DFT results

HISS gives a nitrogen dangling bond with three Ga neighbours plus an added F atom, near the interface of an Al2O3 on Al0.25Ga0.75N(0001) stack (interface 2 (Al2O3 on N-polar Al0.25Ga0.75N(000-1)), 1.2 Å into the Al0.25Ga0.75N) (remark: one site in one model; shallow levels aren't counted; a lower structure may be missing; the passivant doesn't stay bonded at the defect; the defect moves or rebonds away from this site; its depth differs with its charge) a stable charge state q at E_F = E_V (Al0.25Ga0.75N) of 0.00 e and a stable charge q at the Al0.25Ga0.75N conduction-band edge Fermi level position of -2 e. HISS predicts that O substituting for N near the Si3N4/Al0.25Ga0.75N interfaces on both polar faces (Al0.25Ga0.75N side of interface 1 with Si3N4 (Al0.25Ga0.75N(0001), metal polarity), distance 4.1 Å) (remark: one site in one model; shallow levels aren't counted) has a stable charge state q at E_F = E_V (Al0.25Ga0.75N) of 1 e and a stable charge q at the Al0.25Ga0.75N conduction-band edge Fermi level position of -1 e.